Computed values

- CoPtF6 [R-3]: r²SCAN crystallographic density D$_x$ 6.23 g/cm3, decomposition energy ΔE$_d$ (compound minus competing phases) -89 meV per atom, cohesion energy 3.80 eV/atom [observed: density = 6.09 g/cm³ (LiSbF6 type, powder)]